{"compound": "amorphous multicomponent oxide with In, Ga and Zn cations in a mole ratio of 1:3:2", "system": "O atom (bonded to 2 Ga and 2 Zn at 1.89 to 2.16 Å), melt-quench model no. 2, without defects", "method": "r²SCAN with semicore states", "remark": "such values missed their lab check; a learned potential made the glass", "¹⁷O QCC (C_Q) [MHz]": 3.87}
{"compound": "amorphous In-Ga-Zn oxide (In:Ga:Zn = 2:2:1)", "system": "Zn atom (bonded to 5 O; to 4 O without the defect; 3.75 Å from the defect) at interstitial H (charge -1; as H on metal; nearest metals Zn at 1.6 Å, In at 2.0 Å, In at 3.3 Å, Ga at 3.4 Å and In at 3.6 Å)", "method": "LAK on r²SCAN geometries", "remark": "such values missed their lab check; a learned potential made the glass; usually not the lowest form at this charge; includes a lasting rearrangement of the glass", "⁶⁷Zn C_Q [MHz]": 13.1}
{"compound": "hafnon (hafnium silicate)", "system": "Al interstitial (Alᵢ)", "method": "DD-RSH-CAM", "remark": "a lower state may be missing; the guest may have taken a host atom's site; the carriers may be the host's own; a charge may not be stable; this method missed its lab check", "E(-3/-1) - E_VBM [eV]": 7.82, "E_CBM - E(-3/-1) [eV]": 1.04}
{"compound": "clean monoclinic HfO₂(1̄11)", "system": "ordered monolayer of the phosphonic acid C11H26NO3P (R-PO(OH)2 → RPO3H* + H*, R = 11-aminoundecyl, H* on a surface anion), Γ = 2.29 molecules nm⁻², 1/cell", "method": "rev-vdW-DF2", "remark": "this kind of calculation missed its lab check; such changes were mostly too negative; protons moved, so the layer isn't quite the equation's product", "vacuum level shift ΔE_vac on coating, excluding band bending [eV]": -1.92}
{"compound": "surface reaction O₂(ad) → 2 O(ad) on Ir(111) with coadsorbed CH₂CHCH₂ (1.9 nm⁻²)", "system": "1.03 nm² of surface per periodic cell", "method": "RPBE//rev-vdW-DF2", "remark": "any barrier to entering the layer is left out", "transition-state energy referenced to the vapour-phase reactant [eV]": -0.80}
{"compound": "single Mo atom on S-deficient freestanding monolayer 1T-TiS₂, one S atom removed from the top surface", "system": "at the energy maximum along the penetration reaction coordinate", "method": "r²SCAN+rVV10", "out-of-plane position relative to the sheet centre plane [Å]": -1.01, "Bader partial charge of molybdenum [e]": 0.74, "Hirshfeld magnetic moment of Mo [μB]": 0.91, "total magnetic moment [μB]": 0, "shortest Mo-S distance [Å]": 2.19, "shortest Mo-Ti distance [Å]": 2.62}
{"compound": "GaAs", "space_group": "F-43m", "system": "Si on Ga's site at the intrinsic stacking fault on (111), charge +1, relative to its site in the bulk on the polar fault's lower-energy side", "method": "r²SCAN (VASP)", "remark": "not checked against measurements; uncertain by about 0.005 eV from the potential step across the fault", "site energy at 0.4 Å from the fault center toward the cation face (hexagonal stacking) [eV]": -0.006, "relative defect energy ΔE at a hexagonal (h) site 2.9 Å from the fault mid-plane towards the anion-polar face [eV]": 0.011, "E_site at d = 3.7 Å from the fault center (cation-face side, cubic layer) [eV]": -0.013, "E_site at d = 10.2 Å from the fault center (cation-face side, cubic layer) [eV]": 0.000}
{"compound": "Ge-H oxidation of the Ge model cluster GeH(GeH₃)₂-H by HO₂⁻(aq)", "system": "oxidation in a single elementary step, 1 molar etchant, 4 more waters included explicitly", "method": "ωB97M-V/SMD//B3LYP-D4", "remark": "this method missed its lab check", "electronic energy of the pre-reaction complex with respect to the separated reactants [kJ/mol]": -28.0, "relative electronic energy of the product complex (separated reactants set to zero) [kJ/mol]": -387.4}
{"compound": "a shorted capacitor of tetragonal (P4mm) PbZr0.5Ti0.5O3 (001) between SrO-ended SrIrO3(001) electrodes", "system": "17 cation planes thick, ending in (Zr,Ti)O2, ordered alloy, cubic perovskite SrIrO3 strained to fit the film, abrupt single-domain model", "method": "RPBE on r²SCAN+rVV10 geometries", "remark": "not checked against measurements; sensitive to spin; a band edge is near the Fermi level in r2SCAN+rVV10, so carriers may spill into the film", "electric field across the film thickness (negative when opposing the polarisation) [MV/cm]": -5.9}
{"compound": "gaseous Ni(MeCp)2", "system": "name: bis(methylcyclopentadienyl)nickel", "method": "ωB97M-V//ωB97X-D3(BJ)", "C(2p) character of the hole left by vertical ionisation [%]": 72, "Ni(3d) character of the hole left by vertical ionisation [%]": 26, "RMS radius of the orbital vacated by vertical ionization [Å]": 2.2}
{"compound": "dissociative electron ionisation of an isolated MoO₂(OH)₂ molecule into MoO₂(OH)⁺, neutral OH and 2 outgoing electrons", "method": "CCSD(T)//ωB97X-D3(BJ)", "remark": "not checked against measurements; some of this molecule's thresholds have a large triples correction", "thermochemical reaction threshold ΔE(0 K) [eV]": 13.53}
{"compound": "OH-terminated amorphous Al₂O₃ (7.2 OH nm⁻²)", "system": "surface O atom (bonded to H and Al, and to Si of the adsorbate; 0.1 Å below the adsorbate-free surface's top heavy atom) beside intact adsorbed SiH2I2, surface coverage 0.90 nm⁻²", "method": "r²SCAN on r²SCAN+rVV10 geometries", "remark": "one small patch, and a learned potential made the glass; the surface is metastable, as it has a lower form; partly dissociated, with a bond stretched by over 18%; a bond of the surface opens", "O Bader charge (ground state) [e]": -1.50, "O Bader charge (core-hole state, incl. hole charge) [e]": -0.91}
{"compound": "amorphous multicomponent oxide with In, Ga and Zn cations in a mole ratio of 5:1:6", "system": "Zn atom (bonded to 4 O; 2.80 Å from the defect) at interstitial H (charge -1; as a hydroxyl; nearest metals Zn at 2.3 Å, Zn at 2.4 Å, Zn at 2.8 Å, Zn at 2.8 Å and In at 2.8 Å)", "method": "LAK on r²SCAN geometries", "remark": "such values missed their lab check; a learned potential made the glass; it may ionize in a larger cell; metals trap two of the electrons, and in HSE06 such forms are almost never as stable as charge +1; includes a lasting rearrangement of the glass", "⁶⁷Zn C_Q [MHz]": 22.7}
{"compound": "surface step CH₂NCH₂* + O* → CH₂NCH* + OH* on the (111) face of copper", "method": "optB88-vdW//rev-vdW-DF2", "remark": "the same calculation in rev-vdW-DF2 missed its lab check", "activation barrier with respect to the separately adsorbed reactants [eV]": 1.05}
{"compound": "amorphous multicomponent oxide with In, Ga and Zn cations in a mole ratio of 2:1:3", "system": "O atom (neighbours Ga at 1.79 Å (which has 4 O), In at 2.15 Å (6 O), In at 2.16 Å (6 O); 3.67 Å from the defect) at an O vacancy (charge 0; the missing O was bonded to 1 In and 2 Zn; nearest metals In at 1.2 Å, Zn at 2.3 Å, Zn at 2.4 Å, In at 3.0 Å and Zn at 3.1 Å)", "method": "DFT (r2SCAN)", "remark": "such values missed their lab check; a learned potential made the glass; includes a lasting rearrangement of the glass", "¹⁷O QCC (C_Q) [MHz]": 4.21, "electric field gradient asymmetry parameter": 0.45}
{"compound": "reaction SiFCl₃(g) + e⁻ → SiCl₃⁻(g) + F(g)", "method": "ωB97M-V//ωB97X-D3(BJ)", "remark": "not checked against measurements", "thermochemical reaction threshold ΔE(0 K) [eV]": 3.61}
{"compound": "polar orthorhombic (Pca21) ZrO2 with Al on 3.12% of the cation sites, Ga on 3.12% of the cation sites and compensating vacancies on 1.56% of the O sites", "system": "stress-free, one quasi-random Zr30AlGaO63 cell", "method": "hybrid DFT (HSE06)", "remark": "not checked against measurements", "theoretical VBM–CBM gap (counting any defect levels) [eV]": 5.18}
{"compound": "CHCCHCCHCO* fragmentation step giving CHCCHCCH* + CO* on an Ru(0001) slab", "method": "rev-vdW-DF2", "remark": "not checked against measurements", "ΔE_rxn (species adsorbed separately) [eV]": -0.19}
{"compound": "Gd-substituted wurtzite Al₀.₆₇Sc₀.₃₃N (8.33% cation-site substitution)", "system": "cell and ions relaxed to zero stress, single Al₂₈Sc₁₆Gd₄N₄₈ SQS cell", "method": "DFT (LDA)", "stiffened longitudinal acoustic velocity along c [km/s]": 7.74}
{"compound": "the gas-phase dissociative electron attachment e⁻ + PH2(NH2) → PH2⁻ + NH2", "method": "ωB97M-V//ωB97X-D3(BJ)", "remark": "not checked against measurements", "thermochemical reaction threshold ΔE(0 K) [eV]": 2.04}
{"compound": "the gas-phase ion-pair formation e⁻ + CHF2Cl → CF2Cl⁺ + H⁻ + e⁻", "method": "ωB97M-V//ωB97X-D3(BJ)", "remark": "not checked against measurements", "thermochemical reaction threshold ΔE(0 K) [eV]": 11.93}
{"compound": "gas-phase protolysis MoOCl4 + CH3CH(CH3)OH → MoO(CH3CH(CH3)O)Cl3 + HCl", "method": "transition-state theory with Eckart tunneling on PW6B95-D3(BJ)//ωB97X-D3(BJ)", "remark": "the same calculation in ωB97M-V missed its lab check on rates", "log10(k∞/cm³ molecule⁻¹ s⁻¹) at 100 °C": -15.6, "log10(k∞/cm³ molecule⁻¹ s⁻¹) at 200 °C": -15.5, "log10(k∞/cm³ molecule⁻¹ s⁻¹) at 300 °C": -15.5, "log10(k∞/cm³ molecule⁻¹ s⁻¹) at 400 °C": -15.4}
{"compound": "the aqueous reaction SiHF2(SiH3) + H2O2 → H2O + SiF2(OH)(SiH3)", "system": "undissociated molecules at 1 mol/L in pure water, no explicit solvent", "method": "r²SCAN-D4/SMD//B3LYP-D4", "remark": "checked against only a few measurements", "reaction free energy at 25 °C [kJ/mol]": -452.1}
{"compound": "Ge dangling bond (backed by three Ge) with added H near the interface of GeO2 on Ge(001) (model 2)", "system": "at a depth of 0.0 Å in the Ge from interface 2", "method": "DFT (r2SCAN)", "remark": "one site in one model; a lower structure may be missing; not checked against measurements", "binding energy (positive = bound) relative to interstitial H located 8.6 Å into the Ge, with the Fermi level at the Ge valence band maximum [eV]": 1.93, "BE vs. interstitial H at depth 8.6 Å in Ge (EF at Ge midgap, positive = bound) [eV]": 1.93, "energy gained on trapping H from an interstitial site 8.6 Å deep in the Ge with EF at the bottom of the Ge conduction band [eV]": 1.75}